| crystal | symmetry | functional | remark | result | measured |
|---|---|---|---|---|---|
| V2Cd2O7 | C2/m | GW (G0W0 from r2SCAN) | - | calculated minimum direct band gap 4.61 eV; spectral weight of the quasiparticle peak at the VBM 0.74; quasiparticle weight at the conduction band minimum 0.74; calculated Eg^SOC 4.35 eV; calculated minimum direct band gap with spin-orbit coupling 4.60 eV | - |
| CsH2PO3Se | Cm | HSE06 | - | calculated minimum direct band gap 5.07 eV; calculated Eg^SOC 4.95 eV; calculated minimum direct band gap with spin-orbit coupling 4.97 eV | - |
| C13H16O2 | P2_1 | HSE06 | - | calculated minimum direct band gap 4.45 eV; calculated Eg^SOC 4.36 eV | - |
| MnNiTeO6 | P4_2nm | HSE06 | - | calculated minimum direct band gap 1.81 eV; calculated Eg^SOC 1.65 eV | - |
| C6H6BrCuNO4 | P21/c | HSE06 | - | calculated minimum direct band gap 3.48 eV | - |
| CrCoCu2O4 | P-3m1 | HSE06 | - | calculated minimum direct band gap 2.61 eV | - |
| Sr3AsN | C2/m | r2SCAN+rVV10 | - | calculated minimum direct band gap 0.67 eV | - |
| C11H9BrCl2O2 | P-1 | HSE06 | - | calculated minimum direct band gap 3.56 eV; calculated Eg^SOC 3.51 eV | - |
| HfCu2TeSeS | C2/m | r2SCAN | - | calculated minimum direct band gap 0.63 eV; calculated Eg^SOC 0.33 eV | - |
| Cs3Tb2YSe6 | C2/m | HSE06 | 4f levels left out | calculated minimum direct band gap 3.04 eV | - |
| SnSe2 | R-3m | GW (G0W0 from r2SCAN) | - | calculated minimum direct band gap 1.44 eV; spectral weight of the quasiparticle peak at the VBM 0.75; quasiparticle weight at the conduction band minimum 0.78; calculated Eg^SOC 1.15 eV; calculated minimum direct band gap with spin-orbit coupling 1.36 eV | SnSe2 (CdI2 type (C6), P-3m1): smallest direct gap = 1.62 eV (direct transition, optical absorption); SnSe2 (P-3m1): band gap = 1.02 eV |
| RhTl3F7 | P1 | HSE06 | - | calculated minimum direct band gap 0.85 eV | - |
| CoZnK2F6 | P4/mmm | HSE06 | - | calculated minimum direct band gap 5.11 eV | - |
| MnHfS3O12 | R3c | HSE06 | - | calculated minimum direct band gap 5.53 eV; calculated Eg^SOC 5.47 eV | - |
| RbK3Te2O6 | P321 | HSE06 | - | calculated minimum direct band gap 4.87 eV; calculated Eg^SOC 4.64 eV; calculated minimum direct band gap with spin-orbit coupling 4.86 eV | - |
| PbMg5Li3Sb3 | R3m | HSE06 | - | calculated minimum direct band gap 1.33 eV; calculated Eg^SOC 0.23 eV; calculated minimum direct band gap with spin-orbit coupling 0.87 eV | - |
| Na2Hg3S4 | Pbca | HSE06 | - | calculated minimum direct band gap 2.23 eV; calculated Eg^SOC 2.22 eV; calculated minimum direct band gap with spin-orbit coupling 2.23 eV | - |
| MnCO3 | Pnma | HSE06 | - | calculated minimum direct band gap 5.41 eV | - |
| ordered PtTe0.5Se1.5 | C2/m | HSE06 | - | calculated minimum direct band gap 1.11 eV; calculated Eg^SOC 0.31 eV; calculated minimum direct band gap with spin-orbit coupling 1.09 eV | - |
| Zn2ScO6P | C2/c | HSE06 | - | calculated minimum direct band gap 4.94 eV; calculated Eg^SOC 4.94 eV | - |
| MgNaSbCl6 | P-31c | HSE06 | - | calculated minimum direct band gap 4.35 eV; calculated Eg^SOC 4.11 eV; calculated minimum direct band gap with spin-orbit coupling 4.21 eV | - |
| U2ScLi3S6 | C2/m | HSE06 | - | calculated minimum direct band gap 0.42 eV | - |
| C14H19N2O2 | Cc | HSE06 | - | calculated minimum direct band gap 3.91 eV | - |
| LiCrVP4O14 | P1 | r2SCAN+U | - | calculated minimum direct band gap 1.24 eV | - |